Computed values

Crystal	Space group	Case	Functional	Remark	Result
Pt2Te	P63/mmc, no. 194	-	DFT-HSE06	-	D(E) averaged from about 0.4 eV below to about 0.4 eV above E_F 0.372 states/eV per atom
Al3ZnAg4Ca2	P-4m2, no. 115	neutral missing Ag atom (V(Ag)) (site 3 of 3), calculated in a cell of 30 atoms	r²SCAN+rVV10	-	D(E) averaged from about 0.4 eV below to about 0.4 eV above E_F 0.455 states/eV per atom
Al9Pd2Sr3	Immm, no. 71	Sn-on-Al substitution (Sn(Al)) (4-fold site), with 11.1% tin	DFT-HSE06	-	D(E) averaged from about 0.4 eV below to about 0.4 eV above E_F 0.332 states/eV per atom
Ta2CSb2	R-3m, no. 166	Nb-on-Ta substitution (Nb(Ta)), 1/14 substitution	HSE06+D3(BJ)	-	D(E) averaged from about 0.4 eV below to about 0.4 eV above E_F 0.365 states/eV per atom
Nb3SnS6	P6322	Sb substituting for Nb (site 2 of 2), 1 in 12	GFN1-xTB (tight binding)	-	D(E) averaged from about 0.4 eV below to about 0.4 eV above E_F 0.771 states/eV per atom
Au2Ca2Ba	Cmc21, no. 36	neutral missing Au atom (V(Au)) (7-fold site), calculated in a cell of 30 atoms	DFT-HSE06	-	D(E) averaged from about 0.4 eV below to about 0.4 eV above E_F 0.595 states/eV per atom
HfTaNb2S8	C2/m	-	rVV10	-	D(E) averaged from about 0.4 eV below to about 0.4 eV above E_F 0.393 states/eV per atom
Fe2IrCo2NiGa2	P-4m2	neutral Ni-on-Ga antisite, 32-atom cell	BEEF-vdW	-	D(E) averaged from about 0.4 eV below to about 0.4 eV above E_F 0.672 states/eV per atom; spin polarization near E_F -38.77 %; largest atomic spin magnetic moment 2.784 μB
Al5V4	I4/mmm, no. 139	-	BEEF-vdW	-	D(E) averaged from about 0.4 eV below to about 0.4 eV above E_F 0.737 states/eV per atom
Pd14MnNb	P4/mmm, no. 123	-	r²SCAN+rVV10	-	D(E) averaged from about 0.4 eV below to about 0.4 eV above E_F 0.923 states/eV per atom; spin polarization near E_F -5.82 %; largest atomic spin magnetic moment 4.231 μB
Au3Ag7In2	P2/m	Cd substituting for In, 1 in 4	HISS	-	D(E) averaged from about 0.4 eV below to about 0.4 eV above E_F 0.261 states/eV per atom
Fe8ReCo7	I4/mmm, no. 139	small pair separation	DFT-PBEsol	-	D(E) averaged from about 0.4 eV below to about 0.4 eV above E_F 1.038 states/eV per atom; spin polarization near E_F -47.30 %; total magnetization of the cell 65.37 μB; largest atomic spin magnetic moment 2.760 μB
ordered Hf1.5Ti0.5MoC2N	C2, no. 5	-	TM	-	D(E) averaged from about 0.4 eV below to about 0.4 eV above E_F 0.351 states/eV per atom
Mg5Rh4In	P4/mmm	neutral Mg interstitial, 40-atom cell	BEEF-vdW	-	D(E) averaged from about 0.4 eV below to about 0.4 eV above E_F 0.491 states/eV per atom
In3CuAg3	P63/mmc, no. 194	-	r²SCAN+D3(BJ)-ATM	doubtful	D(E) averaged from about 0.4 eV below to about 0.4 eV above E_F 0.308 states/eV per atom
InAg3La3	P-1, no. 2	Pb-on-Ag substitution (Pb(Ag)) (next to 1 Ag, 1 In and 7 La), 1/12 substitution	DFT-HSE06	-	D(E) averaged from about 0.4 eV below to about 0.4 eV above E_F 0.841 states/eV per atom
WTa5C6	C2/m, no. 12	N-on-C substitution (N(C)) (next to 4 Ta and 2 W), 1/18 substitution	DFT-HSE06	-	D(E) averaged from about 0.4 eV below to about 0.4 eV above E_F 0.273 states/eV per atom
1T-SiTe2	P-3m1, no. 164	I-on-Te substitution (I(Te)), 1/36 substitution	PBEsol+D3(BJ)	doubtful	D(E) averaged from about 0.4 eV below to about 0.4 eV above E_F 0.417 states/eV per atom
Al2InNAs2	Cm, no. 8	S-on-N substitution (S(N)), 1/6 substitution	MS-B86bl	-	D(E) averaged from about 0.4 eV below to about 0.4 eV above E_F 0.095 states/eV per atom
Pd6Au2Ag	C2/m	neutral Au vacancy, 36-atom cell	DFT-HSE06	-	D(E) averaged from about 0.4 eV below to about 0.4 eV above E_F 0.707 states/eV per atom
Hf2Ta2S5Se3	P3m1	-	optB88-vdW	-	D(E) averaged from about 0.4 eV below to about 0.4 eV above E_F 0.356 states/eV per atom
MoN	P63/mmc, no. 194	La-on-Mo substitution (La(Mo)) (site 1 of 2), 1/16 substitution	TM	-	D(E) averaged from about 0.4 eV below to about 0.4 eV above E_F 0.399 states/eV per atom
InZnHf4N2	P-6m2, no. 187	neutral In antisite on the Zn site (In(Zn)), calculated in a cell of 32 atoms	DFT-HSE06	-	D(E) averaged from about 0.4 eV below to about 0.4 eV above E_F 0.265 states/eV per atom
Cu3SbS4	Pmn21, no. 31	-	r²SCAN+D4+SOC	-	D(E) averaged from about 0.4 eV below to about 0.4 eV above E_F 0.206 states/eV per atom